DFT results

According to DFT (r2SCAN), the La-Rh-Ag compound La8RhAg2 [C2/m, No. 12] has a ρλ product along the least favorable axis of 34.2 ×10⁻¹⁶ Ω m².